1. AuNCO [Cmcm]: evGW0@r²SCAN calculated smallest direct gap 2.600 eV